Simulation summary

We ran HSE on V_C near the interface of 4H-SiC with SiO2 on both polar c-plane faces (SiO2 on C-face 4H-SiC(000-1), interface 2, 5.8 Å deep in the 4H-SiC, site with 4 Si neighbours) (remark: one site in one model; this method missed its lab check) and found that its isotropic 29Si hyperfine parameter at the most spin-polarized atom in charge state +1 is -213.8 MHz.
We ran PBEsol + Boltzmann transport with a constant mean free path on Rh5B4 in P63/mmc (r2SCAN-relaxed structure) (remark: the same calculation in r2SCAN missed its lab check; a component's sign depends on the scattering that is assumed) and found that its low-field ordinary Hall constant at 295 K for a field applied along the a direction (positive if hole-like) is 3.44 ×10⁻¹⁰ m³/C, its low-field ordinary RH (295 K, H ∥ c) is 0.703 ×10⁻¹⁰ m³/C and its ordinary Hall effect (OHE) coefficient averaged over orientations at 295 K (weak field, negative for electrons) is 2.52 ×10⁻¹⁰ m³/C.
We ran ωB97X-D3(BJ) on gaseous SnH2(NH2)2 (name: diamidodihydridotin) and found that its tin–hydrogen distance (centre to ligand) is 1.698 Å, its tin–nitrogen distance (centre to ligand) is 2.026 Å, its H–Sn–H angle is 116 degrees, its bond angle ∠(H–Sn–N) is 106 degrees and its N–Sn–N angle is 116 degrees.
When an O atom (neighbours In at 2.13 Å (which has 5 O), In at 2.16 Å (5 O), In at 2.28 Å (6 O), In at 2.42 Å (5 O); 2.72 Å from the defect) at an O vacancy (charge 0; the missing O was bonded to 4 In; nearest metals In at 1.9 Å, In at 2.1 Å, In at 2.3 Å, In at 2.3 Å and In at 3.4 Å) in amorphous In-Ga-Zn oxide (In:Ga:Zn = 10:1:1) is calculated with r²SCAN (remark: not checked against measurements; a learned potential made the glass; with the core hole its sign may differ), the initial-state contribution to the O 1s binding energy shift from the average over O atoms in the defect-free film is 0.43 eV and the initial-state oxygen 1s core-electron binding energy minus that of the same atom without the defect is 0.43 eV.
When gaseous RhO⁻ (anion of: rhodium monoxide) is calculated with ωB97M-V//ωB97X-D3(BJ), the ground state multiplicity M is 3.
When the aqueous cleavage of the Si-O bond of Si(CH2SiH3)(OH)2-OSiH3 (a cluster model of a low-k film or a silane's monolayer) by HF with H3O⁺ (extra explicit H2O: 3, etchant: 1 mol/L, preassociated, mechanism: associative, path: alternative to lowest found) is calculated with ωB97M-V/SMD//B3LYP-D4 (remark: this method missed its lab check), the activation free energy at 25 °C (largest rise from the reactants or any earlier minimum) is 68.7 kJ mol⁻¹.
When a single Mo adatom on Cu(111) with 0.25 ML Ta substituted into the top layer is calculated with transition-state theory on RPBE (remark: not checked against measurements; the adatom is metastable, as it's lower once it enters or rearranges the surface; the adatom is partly embedded, or the surface buckles under it; functionals disagree on its spin; the added element's arrangement is assumed; the prefactor is assumed, and may be tenfold off), the per-path rate constant for hopping in the lowest-barrier direction at 25 °C is 5.7e+06 s⁻¹, the per-path rate constant for hopping in the lowest-barrier direction at 100 °C is 1.2e+08 s⁻¹, the per-path rate constant for hopping in the lowest-barrier direction at 250 °C is 4e+09 s⁻¹ and the per-path rate constant for hopping in the lowest-barrier direction at 400 °C is 3e+10 s⁻¹.
When the gas-phase reaction ZnMe(nBu) → ZnHMe + C4H8 (C4H8: 1-butene) is calculated with PBE0-D3(BJ), the imaginary frequency of the transition state (absolute value) is 735 cm⁻¹, the r‡(C···H), breaking is 1.674 Å, the r‡(Zn···C), breaking is 2.093 Å and the transition-state Zn-H bond length (bond being formed) is 1.667 Å.